PET-MAD-S 1.6 (machine-learned potential) run on La1 Mg2 Zn2 (I4/mmm) finished: E_f = -0.31 eV per atom
DFT (PBEsol) run on C2 F2 O6 Rb5 Tl1 (Pm) finished: highest Γ-point phonon frequency of the simulation cell = 1421 cm^-1
HISS+SOC run on Al2 As6 Ga5 Sb1 (R3m) finished: calculated direct band gap = 0.699 eV, harmonic mean of the directional hole effective masses = 0.196 m₀
r2SCAN meta-GGA run on S3 Se1 Sn1 Zr1 (P3m1) finished: calculated Eg = 1.02 eV